compound  case  theory  remark  result
alpha-phase Al2O3 with a clean exposed (1-102) plane  ordered monolayer of the amine C10H6F17N (R-NH2 → RNH2*, R = 1H,1H,2H,2H-perfluorodecyl), areal density 2.05 nm⁻², 1-molecule supercell  r2SCAN+rVV10 on rev-vdW-DF2 geometries  not checked against measurements  reaction energy per molecule relative to the uncoated surface and gas-phase molecules (negative = favorable) -2.84 eV
B migration toward the interior of CoSi2 at its Co/Si-terminated (110) facet  1.2 B/nm², most stable site at depth ≤ 2.15 Å → most stable site at 2.15–4.3 Å depth  BEEF-vdW + harmonic transition-state theory on rescaled rev-vdW-DF2 geometries and vibrations  not checked against measurements; a host atom moved far off its site; a lower route may have been missed; the saddle leads to a state with a displaced host atom  decadic logarithm of the 200 °C rate coefficient in s⁻¹ -3.4; decadic logarithm of the 300 °C rate coefficient in s⁻¹ -0.6; decadic logarithm of the 400 °C rate coefficient in s⁻¹ 1.5